| formula | space group | case | functional | theoretical bandgap [eV] |
|---|---|---|---|---|
| InAl2P2Sb | #156 | (11-20) face, 8.1 Å film | r2SCAN+SOC | 1.05 |